When the reaction Si-O + H2 → Si-H + H-O of one molecule with one Si-O bond in porous OSG (SiCOH) with CH3/Si = 2/3 (Si27C18O45H54 cell) (transition state for attack on a representative 1.61 Å Si–O bond, attacked Si coordinated by 4 O, leaving O by 2 Si at 143° to that bond) is calculated with r²SCAN+rVV10 (remark: the glass is a bond-switching model), the magnitude of the imaginary frequency with all other glass atoms fixed is 895 cm-1, the d(Si–O) between the attacked and leaving atoms is 1.79 Å, the distance of the molecule's attacking hydrogen atom from the attacked silicon atom is 1.69 Å, the H···H distance (attacking atom of the molecule to transferred atom) is 1.24 Å and the distance between the leaving O and the transferred H is 1.08 Å. When the reaction Si-O + HF → Si-F + H-O of one molecule with one Si-O bond in a-SiO2 (normal density, bond-switching model) (transition state for attack on a representative 1.63 Å Si–O bond, attacked Si coordinated by 4 O, leaving O by 2 Si at 130° to that bond) is calculated with r²SCAN+rVV10 (remark: the glass is a bond-switching model), the magnitude of the imaginary frequency with all other glass atoms fixed is 421 cm-1, the d(Si–O) between the attacked and leaving atoms is 1.81 Å, the Si–F distance (attacked atom to the molecule's F) is 1.98 Å, the F(molecule)–H(transferred) distance is 1.09 Å and the distance between the leaving O and the transferred H is 1.29 Å. When the reaction Si-N + H2O → Si-OH + H-N of one molecule with one Si-N bond in SiN:H (amorphous, H content 20 at.%, model Si44N62H26) (at the top of the reaction barrier for one typical 1.76 Å bond, first shell of the attacked Si: 4 N, of the leaving N: 3 Si at 120° and 122° to the bond) is calculated with r²SCAN+rVV10 (remark: the glass is a bond-switching model; the attacked bond doesn't fully break), the magnitude of the imaginary frequency with all other glass atoms fixed is 304 cm-1, the d(Si–N) between the attacked and leaving atoms is 1.93 Å, the Si–O distance (attacked atom to the molecule's O) is 1.95 Å, the O(molecule)–H(transferred) distance is 1.34 Å and the distance between the leaving N and the transferred H is 1.16 Å. When the reaction B-O + NH3 → B-NH2 + H-O of one molecule with one B-O bond in borosilicate glass with an atomic ratio B:Si = 4:15 (modeled as Si30B8O72) (at the transition state for a representative 1.36 Å B–O bond, attacked B coordinated by 3 O, leaving O by 1 B and 1 Si at 145° to the bond) is calculated with r²SCAN+rVV10 (remark: the glass is a bond-switching model), the magnitude of the imaginary frequency with all other glass atoms fixed is 829 cm-1, the d(B–O) between the attacked and leaving atoms is 1.76 Å, the B–N distance (attacked atom to the molecule's N) is 1.53 Å, the N(molecule)–H(transferred) distance is 1.44 Å and the distance between the leaving O and the transferred H is 1.10 Å. We ran r²SCAN+rVV10 on the reaction Si-CH3 + H2O → Si-OH + CH4 of one molecule with one Si-CH3 bond in a-SiC:H with 42 at.% H (modeled as Si40C44H60) (at one 1.89 Å bond picked as typical, with the attacked Si bonded to 4 C, and the leaving C to 3 H and 1 Si at angles of 104°, 109° and 122° to the bond, at the transition state) (remark: the glass is a bond-switching model) and found that its magnitude of the imaginary frequency with all other glass atoms fixed is 899 cm-1, its d(Si–C) between the attacked and leaving atoms is 2.34 Å, its Si–O distance (attacked atom to the molecule's O) is 1.98 Å, its O(molecule)–H(transferred) distance is 1.12 Å and its distance between the leaving C and the transferred H is 1.42 Å. We ran r²SCAN+rVV10 on the reaction Si-OH + H2O → Si-OH + H2O of one molecule with one Si-OH bond in a-SiO2 (1 OH per 6 Si, Si36O75H6 supercell) (at one 1.61 Å bond picked as typical, with the attacked Si bonded to 4 O, and the leaving O to 1 H and 1 Si at an angle of 127° to the bond, at the transition state) (remark: the glass is a bond-switching model) and found that its magnitude of the imaginary frequency with all other glass atoms fixed is 635 cm-1, its d(Si–O) between the attacked and leaving atoms is 1.78 Å, its Si–O distance (attacked atom to the molecule's O) is 1.86 Å, its O(molecule)–H(transferred) distance is 1.38 Å and its distance between the leaving O and the transferred H is 1.09 Å. When the reaction Si-O + H2 → Si-H + H-O of one molecule with one Si-O bond in non-crystalline SiOCN with 11 atom % H (represented by Si40O40N18C10H14) (in the activated complex formed at one typical bond 1.62 Å long, with 3 O and 1 N around the attacked silicon and 2 Si around the outgoing oxygen at 120° to the bond) is calculated with r²SCAN+rVV10 (remark: the glass is a bond-switching model; the attacked bond doesn't fully break), the magnitude of the imaginary frequency with all other glass atoms fixed is 918 cm-1, the d(Si–O) between the attacked and leaving atoms is 1.77 Å, the distance of the molecule's attacking hydrogen atom from the attacked silicon atom is 1.69 Å, the H···H distance (attacking atom of the molecule to transferred atom) is 1.24 Å and the distance between the leaving O and the transferred H is 1.09 Å. We ran r²SCAN+rVV10 on the reaction Si-C + CH3OH → Si-OCH3 + H-C of one molecule with one Si-C bond in hydrogenated a-SiCN containing 39 atom % H (Si36N22C28H54 supercell) (at one 1.89 Å bond picked for a low product, with the attacked Si bonded to 1 H, 1 N and 2 C, and the leaving C to 1 H and 3 Si at angles of 90°, 110° and 146° to the bond, at the transition state) (remark: the glass is a bond-switching model) and found that its magnitude of the imaginary frequency with all other glass atoms fixed is 682 cm-1, its d(Si–C) between the attacked and leaving atoms is 2.14 Å, its Si–O distance (attacked atom to the molecule's O) is 2.02 Å, its O(molecule)–H(transferred) distance is 1.32 Å and its distance between the leaving C and the transferred H is 1.27 Å. We ran r²SCAN+rVV10 on the reaction Al-O + HF → Al-F + H-O of one molecule with one Al-O bond in non-crystalline Al2O3 (saddle-point configuration, one Al–O bond (1.88 Å) picked for low saddle-point energy, attacked Al bound to 5 O, leaving O shared by 3 Al, angles of 94° and 131° with this bond) (remark: a learned potential made the glass) and found that its magnitude of the imaginary frequency with all other glass atoms fixed is 88 cm-1, its d(Al–O) between the attacked and leaving atoms is 2.05 Å, its Al–F distance (attacked atom to the molecule's F) is 2.30 Å, its F(molecule)–H(transferred) distance is 1.07 Å and its distance between the leaving O and the transferred H is 1.32 Å. We ran r²SCAN+rVV10 on the reaction Si-N + H2 → Si-H + H-N of one molecule with one Si-N bond in non-crystalline SiBCN with 8 atom % H (represented by Si28B24N54C8H10) (at one 1.97 Å bond picked for a low transition state, with the attacked Si bonded to 4 N, and the leaving N to 1 B and 3 Si at angles of 82°, 106° and 126° to the bond, at the transition state) (remark: the glass is a bond-switching model) and found that its magnitude of the imaginary frequency with all other glass atoms fixed is 382 cm-1, its d(Si–N) between the attacked and leaving atoms is 2.80 Å, its distance of the molecule's attacking hydrogen atom from the attacked silicon atom is 2.10 Å, its H···H distance (attacking atom of the molecule to transferred atom) is 0.78 Å and its distance between the leaving N and the transferred H is 1.97 Å. We ran r²SCAN+rVV10 on the reaction Zr-O + H2 → Zr-H + H-O of one molecule with one Zr-O bond in amorphous ZrO2 (at one 2.16 Å bond picked for a low product, with the attacked Zr bonded to 6 O, and the leaving O to 3 Zr at angles of 101° and 102° to the bond, at the transition state) (remark: a learned potential made the glass; other bonds change too; the attacked bond doesn't fully break) and found that its magnitude of the imaginary frequency with all other glass atoms fixed is 80 cm-1, its d(Zr–O) between the attacked and leaving atoms is 2.25 Å, its distance of the molecule's attacking hydrogen atom from the attacked zirconium atom is 2.28 Å, its H···H distance (attacking atom of the molecule to transferred atom) is 0.84 Å and its distance between the leaving O and the transferred H is 1.45 Å. We ran r²SCAN+rVV10 on the reaction Si-O + NH3 → Si-NH2 + H-O of one molecule with one Si-O bond in organosilicate glass (SiCOH) with CH3/Si = 1/3 (Si30C10O55H30 model) (at one 1.63 Å bond picked for a low product, with the attacked Si bonded to 3 O and 1 C, and the leaving O to 2 Si at an angle of 151° to the bond, at the transition state) (remark: the glass is a bond-switching model) and found that its magnitude of the imaginary frequency with all other glass atoms fixed is 77 cm-1, its d(Si–O) between the attacked and leaving atoms is 2.30 Å, its Si–N distance (attacked atom to the molecule's N) is 1.86 Å, its N(molecule)–H(transferred) distance is 1.10 Å and its distance between the leaving O and the transferred H is 1.46 Å. We ran r²SCAN+rVV10 on the reaction B-O + HF → B-F + H-O of one molecule with one B-O bond in Si28B6P4O75 glass (a borophosphosilicate with Si, B and P in the atomic proportions 14:3:2) (at the transition state for a representative 1.35 Å B–O bond, attacked B coordinated by 3 O, leaving O by 1 B and 1 Si at 142° to the bond) (remark: the glass is a bond-switching model; the highest of 2 saddles) and found that its magnitude of the imaginary frequency with all other glass atoms fixed is 869 cm-1, its d(B–O) between the attacked and leaving atoms is 1.51 Å, its B–F distance (attacked atom to the molecule's F) is 1.69 Å, its F(molecule)–H(transferred) distance is 1.14 Å and its distance between the leaving O and the transferred H is 1.25 Å. We ran r²SCAN+rVV10 on the reaction P-O + HCl → P-Cl + H-O of one molecule with one P-O bond in phosphosilicate glass with one P to eight Si (modelled as Si32P4O74) (at one 1.58 Å bond picked for a low transition state, with the attacked P bonded to 4 O, and the leaving O to 1 P and 1 Si at an angle of 137° to the bond, at the transition state) (remark: the glass is a bond-switching model; other bonds change too; the highest of 2 saddles) and found that its magnitude of the imaginary frequency with all other glass atoms fixed is 127 cm-1, its d(P–O) between the attacked and leaving atoms is 2.22 Å, its P–Cl distance (attacked atom to the molecule's Cl) is 2.02 Å, its Cl(molecule)–H(transferred) distance is 3.57 Å and its distance between the leaving O and the transferred H is 1.66 Å. We ran r²SCAN+rVV10 on the reaction Si-N + H2O → Si-OH + H-N of one molecule with one Si-N bond in non-crystalline Si2N2O (at one 1.75 Å bond picked as typical, with the attacked Si bonded to 1 O and 3 N, and the leaving N to 3 Si at angles of 87° and 134° to the bond, at the transition state) (remark: a learned potential made the glass; the attacked bond doesn't fully break) and found that its magnitude of the imaginary frequency with all other glass atoms fixed is 1458 cm-1, its d(Si–N) between the attacked and leaving atoms is 1.92 Å, its Si–O distance (attacked atom to the molecule's O) is 1.84 Å, its O(molecule)–H(transferred) distance is 1.27 Å and its distance between the leaving N and the transferred H is 1.31 Å.